Simulation summary

According to r2SCAN+rVV10, the reaction [CH3S]* + Ru(tmm)(CO)3 → [CH3S]Ru(tmm)(CO)2* + CO (Ru(tmm)(CO)3 = tricarbonyl(trimethylenemethane)ruthenium) at a full inhibitor layer of methanethiol (bound by MeSH → CH3S* + ½ H2; 6.3 per nm²), less one molecule per cell, on clean Ru(0001) surface (1.57 nm² cell) (remark: not checked against measurements; a spectator ligand has slipped on or left its metal) has a reaction energy to the adsorbed products, relative to the separated reactants of -0.70 eV.
According to optB88-vdW//rev-vdW-DF2, the reaction Al(N(CH3)2)(CH3)2* → Al(CH3)2* + N(CH3)2* on Mo(111) (remark: this method puts whole depositions too far uphill) has a ΔE_rxn (species adsorbed separately) of 0.21 eV.